Computed values

TaNbS2Se2 in P3m1 / r²SCAN+rVV10 (remark: doubtful) / density of electronic states g(E) within roughly 0.4 eV on either side of the Fermi level 0.645 states/eV per atom
monoclinic Co$_{3}$Pd$_{2}$ in C2/m, no. 12 / RPBE / density of electronic states g(E) within roughly 0.4 eV on either side of the Fermi level 1.033 states/eV per atom / DOS spin polarization near E$_{F}$ -69.24 % / maximum local spin moment 1.886 μB
orthorhombic NbTi$_{2}$N$_{3}$ in Immm, no. 71, V$_{\mathrm{Nb}}^{0}$ center, 30-atom simulation cell / DFT-PBEsol / density of electronic states g(E) within roughly 0.4 eV on either side of the Fermi level 0.401 states/eV per atom
monoclinic zirconium triselenide (ZrSe$_{3}$) in P2$_{1}$/m, no. 11, V$_{\mathrm{Zr}}^{0}$ center, 32-atom simulation cell / DFT (LDA) / density of electronic states g(E) within roughly 0.4 eV on either side of the Fermi level 0.329 states/eV per atom
orthorhombic palladium disulfide in Pbca, no. 61, Br$_{\mathrm{S}}$ center, substituted fraction x = 1/16 / rVV10 / density of electronic states g(E) within roughly 0.4 eV on either side of the Fermi level 0.256 states/eV per atom
rhombohedral MoNb$_{3}$O$_{6}$ in R3, no. 146 / DFT-PBEsol / density of electronic states g(E) within roughly 0.4 eV on either side of the Fermi level 0.583 states/eV per atom
orthorhombic CaBa$_{5}$LiNaN$_{2}$ in Amm2, no. 38 / DFT-PBEsol / density of electronic states g(E) within roughly 0.4 eV on either side of the Fermi level 0.763 states/eV per atom / enthalpy of mixing ΔH$_{mix}$ from the P-6m2 end members NaLiBa$_{6}$N$_{2}$ and NaLiCa$_{6}$N$_{2}$ 8.970 meV atom⁻¹
Cr2AgTe4 in I41/amd / DFT-PBE / density of electronic states g(E) within roughly 0.4 eV on either side of the Fermi level 0.310 states/eV per atom / DOS spin polarization near E$_{F}$ 33.76 % / maximum local spin moment 3.422 μB
orthorhombic NiPdSi$_{2}$ in Pmn2$_{1}$, no. 31, In$_{\mathrm{Si}}$ center (site 2 of 2), substituted fraction x = 1/16 / DFT (r2SCAN) / density of electronic states g(E) within roughly 0.4 eV on either side of the Fermi level 0.269 states/eV per atom
HfZrMo4 in F-43m / PBEsol+SOC / density of electronic states g(E) within roughly 0.4 eV on either side of the Fermi level 0.638 states/eV per atom
monoclinic CrMoW$_{2}$N$_{4}$ in Cm, no. 8 / PBE+rVV10L / density of electronic states g(E) within roughly 0.4 eV on either side of the Fermi level 0.563 states/eV per atom / DOS spin polarization near E$_{F}$ 17.12 % / maximum local spin moment 1.409 μB
BaNb3O6 in R3m / DFT-PBEsol / density of electronic states g(E) within roughly 0.4 eV on either side of the Fermi level 0.403 states/eV per atom
Nb4C3Si in P63/mmc, Sb substituting for Si, 25% Sb / DFT-PBEsol / density of electronic states g(E) within roughly 0.4 eV on either side of the Fermi level 0.438 states/eV per atom
HfNb2TiSi4 in R3m, neutral Si vacancy (next to 3 Hf and 3 Ti), 32-atom cell / LAK / density of electronic states g(E) within roughly 0.4 eV on either side of the Fermi level 0.546 states/eV per atom
monoclinic SnSi$_{4}$C$_{3}$Ge$_{2}$ in Cm, no. 8, V$_{\mathrm{C}}^{0}$ center (next to 4 Si), 30-atom simulation cell / DFT-PBEsol / density of electronic states g(E) within roughly 0.4 eV on either side of the Fermi level 0.192 states/eV per atom
AlZr$_{2}$N MAX phase / AM05 / density of electronic states g(E) within roughly 0.4 eV on either side of the Fermi level 0.380 states/eV per atom